Calculations on Pd3LaBa4O12 [No. 12] with DFT (r2SCAN) yield a net moment of 0.1 μB/atom.